r2SCAN gives a Zn atom (bonded to 4 O; 3.61 Å from the defect) at an O vacancy (charge 0; the missing O was bonded to 2 Ga and 1 Zn; nearest metals Ga at 1.4 Å, Zn at 1.4 Å, Ga at 2.1 Å, Zn at 3.5 Å and Zn at 3.6 Å) in InGaZnO4 (amorphous, quench rate = 3 K/ps) (remark: not checked against measurements; a learned potential made the glass; with the core hole its sign may differ) an initial-state Zn 1s core-level binding energy shift relative to the Zn average in the defect-free film of 0.03 eV and an initial-state ΔBE(Zn 1s) vs. the same atom without the defect of 0.03 eV.